r²SCAN gives oxygen vacancy near the a-La₂O₃/a-SiO₂ interface (1.2 Å into the amorphous SiO2 from interface 1, total charge 0, reaction: Si-Si + H2O → Si-OH + H-Si) (remark: one path at one site in one model; the reactants have a lower arrangement; not checked against measurements) an energy of the initial state relative to the neutral site alone and H2O in the gas of -0.29 eV.